Simulation summary

When monoclinic Pu2SiO5 (No. 15) is calculated with r²SCAN+U, the theoretical smallest direct gap is 1.68 eV and the theoretical band gap including spin-orbit coupling is 1.49 eV.

When orthorhombic Ag2PuF6 (No. 71) is calculated with HSE06, the theoretical smallest direct gap is 2.66 eV.